Calculated properties

Al2O3 on InGaZnO4 (both amorphous), O vacancy (charge +2; 4.3 Å into the amorphous Al2O3 from the interface; nearest its centre are Al at 2.0 Å, O at 2.0 Å and Al at 2.1 Å) in a stack | PBEsol on HSE06 geometries (remark: atoms' shifts narrowly missed their lab check; one small model of the interface; includes a wider rearrangement of the stack) | defect-induced initial-state O 1s binding-energy shift for one atom 3.2 Å from the defect center (higher-valued of 2 site types at that distance) 0.69 eV | defect-induced initial-state Al 2p binding-energy shift for one atom 3.3 Å from the defect center (lower-valued of 2 site types at that distance) 0.65 eV | defect-induced initial-state Al 2p binding-energy shift for one atom 3.3 Å from the defect center (higher-valued of 2 site types at that distance) 0.81 eV | initial-state O 1s XPS shift produced by the defect at a single atomic site 3.4 Å from its center 0.83 eV
Al2O3 on InGaZn4O7 (both amorphous), interstitial O (charge 0; 2.5 Å into the amorphous InGaZn4O7 from the interface; nearest its centre are O at 0.0 Å, In at 2.1 Å and In at 2.1 Å) in a stack | PBEsol on HSE06 geometries (remark: atoms' shifts narrowly missed their lab check; one small model of the interface; includes a wider rearrangement of the stack; atoms move off their sites) | initial-state O 1s XPS shift produced by the defect at a single atomic site 3.5 Å from its center 2.43 eV | initial-state Ga 2p XPS shift produced by the defect at a single atomic site 3.5 Å from its center -0.13 eV | initial-state O 1s XPS shift produced by the defect at a single atomic site 3.6 Å from its center 0.11 eV | initial-state Zn 2p XPS shift produced by the defect at a single atomic site 3.6 Å from its center 0.16 eV
orthorhombic Hf0.5Zr0.5O2(100) on amorphous SiO2, interstitial H (charge +1; 3.9 Å into the orthorhombic Hf0.5Zr0.5O2 from the interface; nearest its centre are H at 0.0 Å, O at 1.0 Å and O at 2.1 Å) in a stack | PBEsol on HSE06 geometries (remark: atoms' shifts narrowly missed their lab check; one small model of the interface; the alloy is an ordered stand-in) | initial-state O 1s XPS shift produced by the defect at a single atomic site 1.0 Å from its center 1.64 eV | initial-state O 1s XPS shift produced by the defect at a single atomic site 2.1 Å from its center 0.26 eV | initial-state O 1s XPS shift produced by the defect at a single atomic site 2.3 Å from its center 0.17 eV | initial-state O 1s XPS shift produced by the defect at a single atomic site 2.4 Å from its center 0.22 eV | initial-state Zr 3d XPS shift produced by the defect at a single atomic site 2.5 Å from its center 0.17 eV | initial-state O 1s XPS shift produced by the defect at a single atomic site 2.5 Å from its center 0.13 eV
amorphous HfO2 on monolayer WS2, O vacancy (charge 0; 6.2 Å into the amorphous HfO2 from the interface; nearest its centre are Hf at 2.1 Å, Hf at 2.1 Å and O at 2.4 Å) in a stack | PBEsol on HSE06+D3(BJ) geometries (remark: atoms' shifts narrowly missed their lab check; one small model of the interface) | initial-state O 1s XPS shift produced by the defect at a single atomic site 2.8 Å from its center 0.11 eV | defect-induced initial-state O 1s binding-energy shift for one atom 2.9 Å from the defect center (lower-valued of 2 site types at that distance) 0.05 eV | defect-induced initial-state O 1s binding-energy shift for one atom 2.9 Å from the defect center (higher-valued of 2 site types at that distance) 0.12 eV | initial-state O 1s XPS shift produced by the defect at a single atomic site 3.3 Å from its center -0.03 eV | initial-state O 1s XPS shift produced by the defect at a single atomic site 3.4 Å from its center 0.02 eV | initial-state O 1s XPS shift produced by the defect at a single atomic site 3.6 Å from its center 0.08 eV
HfO2/SiO2 on Si(110), O vacancy (charge +2; 0.6 Å into the amorphous SiO2 from the SiO2/HfO2 interface nearest the channel's upper face; nearest its centre are O at 1.7 Å, Hf at 2.3 Å and O at 2.5 Å) in a stack | PBEsol on HSE06 geometries (remark: atoms' shifts narrowly missed their lab check; one small model of the interface; includes a wider rearrangement of the stack) | defect-induced initial-state O 1s binding-energy shift for one atom 3.3 Å from the defect center (lower-valued of 2 site types at that distance) 0.23 eV | defect-induced initial-state O 1s binding-energy shift for one atom 3.3 Å from the defect center (higher-valued of 2 site types at that distance) 0.29 eV | initial-state O 1s XPS shift produced by the defect at a single atomic site 3.5 Å from its center 0.25 eV | initial-state Si 2p XPS shift produced by the defect at a single atomic site 3.5 Å from its center 0.48 eV | initial-state Si 2p XPS shift produced by the defect at a single atomic site 3.6 Å from its center 0.52 eV
SiO2 on 4H-SiC(1-100), Si on C's site (charge +1; spin moment 1 μB; 0.3 Å into the amorphous SiO2 from the interface; nearest its centre are Si at 0.0 Å, O at 1.6 Å and Si at 2.2 Å) in a stack | PBEsol on HSE06 geometries (remark: atoms' shifts narrowly missed their lab check; one small model of the interface) | initial-state O 1s XPS shift produced by the defect at a single atomic site 1.6 Å from its center 0.39 eV | initial-state Si 2p XPS shift produced by the defect at a single atomic site 2.2 Å from its center 0.26 eV | initial-state Si 2p XPS shift produced by the defect at a single atomic site 2.3 Å from its center 0.63 eV | initial-state Si 2p XPS shift produced by the defect at a single atomic site 2.4 Å from its center 0.64 eV | initial-state Si 2p XPS shift produced by the defect at a single atomic site 2.8 Å from its center 0.59 eV | initial-state C 1s XPS shift produced by the defect at a single atomic site 3.0 Å from its center 0.82 eV
a-Al2O3/β-Ga2O3(-201), O vacancy (charge 0; 3.1 Å into the β-Ga2O3 from the interface; nearest its centre are Ga at 1.5 Å, Ga at 2.0 Å and Ga at 2.1 Å) in a stack | PBEsol on HSE06 geometries (remark: atoms' shifts narrowly missed their lab check; one small model of the interface; the glass has partly ordered) | defect-induced initial-state O 1s binding-energy shift for one atom 2.9 Å from the defect center (higher-valued of 2 site types at that distance) 0.25 eV | defect-induced initial-state O 1s binding-energy shift for one atom 3.0 Å from the defect center (lower-valued of 2 site types at that distance) -0.24 eV | initial-state ΔBE(O 1s) due to the defect (avg. of 2 atoms, higher ΔBE of 2 site types 3.0 Å from defect center) 0.10 eV | defect-induced initial-state O 1s binding-energy shift for one atom 3.3 Å from the defect center (lower-valued of 2 site types at that distance) -0.38 eV | initial-state ΔBE(O 1s) due to the defect (avg. of 2 atoms, higher ΔBE of 2 site types 3.3 Å from defect center) -0.04 eV | defect-induced initial-state Ga 2p binding-energy shift for one atom 3.4 Å from the defect center (lower-valued of 2 site types at that distance) 0.04 eV
amorphous ZrO2 sandwiched between TiN(001) electrodes with 5.2 additional O atoms/nm², interstitial H (2.0 Å into the amorphous ZrO2 from the electrode's outer plane; nearest its centre are H at 0.0 Å, O at 1.0 Å and O at 2.0 Å) in a stack | PBEsol on r²SCAN geometries (remark: atoms' shifts narrowly missed their lab check; one small model of the interface) | initial-state O 1s XPS shift produced by the defect at a single atomic site 1.0 Å from its center 0.69 eV | initial-state O 1s XPS shift produced by the defect at a single atomic site 2.0 Å from its center 0.05 eV | initial-state O 1s XPS shift produced by the defect at a single atomic site 2.3 Å from its center 0.09 eV | initial-state N 1s XPS shift produced by the defect at a single atomic site 2.4 Å from its center 0.08 eV | initial-state Ti 2p XPS shift produced by the defect at a single atomic site 2.4 Å from its center -0.05 eV | initial-state O 1s XPS shift produced by the defect at a single atomic site 2.5 Å from its center 0.03 eV
amorphous SiO2 on amorphous InGaZnO4, Ga vacancy with added 2 H (charge +1; 2.1 Å into the amorphous InGaZnO4 from the interface; nearest its centre are H at 1.0 Å, H at 1.2 Å and O at 1.7 Å) in a stack | PBEsol on HSE06 geometries (remark: atoms' shifts narrowly missed their lab check; one small model of the interface; includes a wider rearrangement of the stack; an unsure alignment; atoms move off their sites) | defect-induced initial-state O 1s binding-energy shift for one atom 1.7 Å from the defect center (lower-valued of 2 site types at that distance) 0.74 eV | defect-induced initial-state O 1s binding-energy shift for one atom 1.7 Å from the defect center (higher-valued of 2 site types at that distance) 0.80 eV | initial-state O 1s XPS shift produced by the defect at a single atomic site 1.8 Å from its center 0.89 eV | initial-state O 1s XPS shift produced by the defect at a single atomic site 2.4 Å from its center 0.27 eV | initial-state Ga 2p XPS shift produced by the defect at a single atomic site 2.6 Å from its center 0.88 eV | initial-state In 3d XPS shift produced by the defect at a single atomic site 2.7 Å from its center 0.58 eV
SiO2/Si(110) stack, Si dangling bond (backed by three Si, a centre of the Pb family) with added F (charge 0; 0.1 Å into the Si from the interface; nearest its centre are F at 0.8 Å, Si at 0.8 Å and Si at 2.6 Å) in a stack | PBEsol on HSE06 geometries (remark: atoms' shifts narrowly missed their lab check; one small model of the interface) | initial-state O 1s XPS shift produced by the defect at a single atomic site 3.9 Å from its center -0.02 eV | initial-state Si 2p XPS shift produced by the defect at a single atomic site 4.0 Å from its center -0.04 eV | mean initial-state Si 2p core-level shift (CLS) in binding energy due to the defect for 2 atoms at 4.4 Å from its centre 0.02 eV